Simulation summary

| formula | space group | case | theory | remark | result |
|---|---|---|---|---|---|
| diamond cubic Si | Fd-3m | Ga on Si's site next to interstitial Co, charge 0, spin 1, about C3v symmetry, nucleus: Si with 4 Si at 2.35 to 2.36 Å, 4.49 Å from the atom with the most spin, mean of 6 alike | r2SCAN on HSE06 geometries | - | net spin on the atom (in its Voronoi cell) 0.010 electrons |
| β-Si3N4(10-10) slab capped with 4.5 NH2/nm² and 4.5 NH/nm² | - | etch step (*N)2SiF2 + HCl(g) → (*N)SiClF2 + *NH (HCl breaking the Si-N back bond; once the site has reacted with 1 HF), in-plane cell area of 1.32 nm² | transition-state theory on HSE06-D3(BJ)//r2SCAN+rVV10 | r2SCAN+rVV10 missed its lab check on barriers; a higher saddle may lie on the way; a proton is already shared or passed in the adsorbed state; the saddle covers only a later part of the step | log10 of the rate constant of crossing the barrier in s⁻¹ (from the adsorbed state, 25 °C) -28.8; log10 of the rate constant of crossing the barrier in s⁻¹ (from the adsorbed state, 250 °C) -11.2; log10 of the rate constant of crossing the barrier in s⁻¹ (from the adsorbed state, 600 °C) -1.8 |
| gas-phase ligand exchange MoOCl4 + Al(N(CH3)2)3 → MoO(N(CH3)2)Cl3 + Al(N(CH3)2)2Cl | - | - | ωB97X-D3(BJ) | - | reaction entropy at 298 K and 1 bar 30.4 J/(mol K); zero-point contribution to the reaction enthalpy 1.4 kJ/mol |
| the gas-phase dissociative electron attachment e⁻ + VCl3(OtBu) → VCl3 + OtBu⁻ | - | - | PBE0-D3(BJ)//ωB97X-D3(BJ) | not checked against measurements | thermochemical threshold energy at 0 K 1.66 eV |